Simulation summary

Calculations on cubic Si₅Ge₃ (P4̄3m, cubic) (under 1 GPa) with HSE yield a calculated minimum direct band gap of 1.022 eV.